transition-state theory on ωB97M-V//r2SCAN+rVV10 run on a-SiO2 slab with 4.1 surface OH per nm², MoO2Cl2 adsorbed on a full inhibitor layer of CF3COOH (bound by CF3COOH + OH* → C2O2F3* + H2O; 3.4 per nm²), lateral cell area 1.45 nm², under 10 Pa of gas (remark: not checked against measurements; one patch of a glass that a learned potential made; the slab has a lower form; with estimated vibrations) finished: log10 of the equilibrium fractional coverage by the intact molecule, ignoring reactions (400 °C) = -9.8
transition-state theory on optB88-vdW//r2SCAN+rVV10 run on bare TiN(100) slab, (1-ethyl-1,4-cyclohexadiene)(ethylbenzene)ruthenium adsorbed on a full inhibitor layer of butylphosphonic acid (bound by BuPO3H2 → PC4H10O3* + ½ H2; 5.6 per nm²), lateral cell area 1.78 nm², under 10 Pa of gas (remark: not checked against measurements; its electronic state is in doubt; with estimated vibrations) finished: log10 of the equilibrium fractional coverage by the intact molecule, ignoring reactions (250 °C) = -9.3
transition-state theory on r2SCAN+rVV10 run on Ru(0001) (clean surface), bis(ethylcyclopentadienyl)ruthenium adsorbed on a full inhibitor layer of 1,2,4-triazole (bound by triazole → C2H3N3*; 3.8 per nm²), lateral cell area 1.57 nm², under 10 Pa of gas (remark: not checked against measurements; with estimated vibrations) finished: log10 of the equilibrium fractional coverage by the intact molecule, ignoring reactions (250 °C) = -6.6
transition-state theory on HSE06-D3(BJ)//r2SCAN+rVV10 run on amorphous Al2O3 with 7.2 OH per nm², Mo(CO)6 adsorbed on a full inhibitor layer of CF3COOH (bound by CF3COOH + OH* → C2O2F3* + H2O; 3.6 per nm²), 1.11 nm² cell, gas at 10 Pa (remark: not checked against measurements; one patch of a glass that a learned potential made; the slab has a lower form; with estimated vibrations) finished: log10 of the equilibrium fractional coverage by the intact molecule, ignoring reactions (250 °C) = -8.2
transition-state theory on r2SCAN+rVV10 run on Cu(111) (clean surface), tetraisopropoxohafnium adsorbed, lateral cell area 1.48 nm², under 10 Pa of gas finished: log10 of the equilibrium fractional coverage by the intact molecule, ignoring reactions (250 °C) = 0.0
transition-state theory on optB88-vdW//r2SCAN+rVV10 run on (2×1)-O/W(110) with 1/2 ML of O at 3-fold sites, tetrakis(ethylmethylamido)hafnium adsorbed, lateral cell area 1.13 nm², under 10 Pa of gas (remark: not checked against measurements; crowded by its periodic images) finished: log10 of the equilibrium fractional coverage by the intact molecule, ignoring reactions (250 °C) = 0.0
transition-state theory on optB88-vdW//r2SCAN+rVV10 run on a-Si3N4 with 4.3 NH2/nm² and 4.3 NH/nm², (1-ethyl-1,4-cyclohexadiene)(ethylbenzene)ruthenium adsorbed on a full inhibitor layer of acetic acid (bound by AcOH + NH2* → C2H3O2* + NH3; 4.3 per nm²), less one molecule per cell,, lateral cell area 1.16 nm², under 10 Pa of gas (remark: not checked against measurements; crowded by its periodic images; one patch of a glass that a learned potential made; the slab has a lower form; with estimated vibrations) finished: log10 of the equilibrium fractional coverage by the intact molecule, ignoring reactions (250 °C) = -3.6
transition-state theory on r2SCAN+rVV10 run on amorphous HfO2 with 6.7 OH per nm², MoCl5 adsorbed on a full inhibitor layer of aniline (bound by aniline + OH* → C6H6N* + H2O; 4.2 per nm²), 1.19 nm² cell, gas at 10 Pa (remark: not checked against measurements; one patch of a glass that a learned potential made; the adsorbed precursor is ionized, so this holds only at about one per cell; with estimated vibrations) finished: log10 of the equilibrium fractional coverage by the intact molecule, ignoring reactions (400 °C) = -6.5